We ran DFT (r2SCAN) on the (10-10) surface plane of Co2Ga3 (P-3m1) (terminated by a half-occupied layer of Ga, with CoGa beneath) and found that its work function φ is 4.35 eV.

We ran DFT (r2SCAN) on the (112) surface of Ca2Pt4Ge3Si (P-4m2) (ending in PtGe over Ca2Pt2GeSi) and found that its work function φ is 4.12 eV.

When the (0001) surface plane of TiCuSn (P6_3mc) (Sn-terminated, with Cu beneath) is calculated with DFT (r2SCAN), the work function φ is 4.36 eV.

When the (0001) surface of Mg4RhIrGe2 (P-6m2) (ending in Mg over IrGe) is calculated with DFT (r2SCAN), the work function φ is 2.72 eV.

When the (10-10) surface plane of WAl5 (P6_322) (terminated by 4 Al, with WAl3 beneath) is calculated with DFT (r2SCAN), the work function φ is 3.83 eV.

When the (0001) surface plane of Sc2Co3Ir (R-3m) (terminated by a half-occupied layer of Sc, with 3 Co beneath) is calculated with DFT (r2SCAN), the work function φ is 3.32 eV.

When the (001) surface plane of Ag3SeF8 (C222) (AgF2-terminated, with Ag beneath) is calculated with DFT (r2SCAN), the work function φ is 6.37 eV.

We ran DFT (r2SCAN) on the (101) surface plane of Ni3Ge2 (Pmma) (Ge-terminated, with Ni beneath) and found that its work function φ is 4.74 eV.